DFT results

Formula, Space group, Theory, Remark, Highest optical phonon frequency at Γ [cm⁻¹]
ruthenium vanadium nitride (RuVN₂), "P6̄m2, hexagonal", r2SCAN, without LO-TO splitting, 615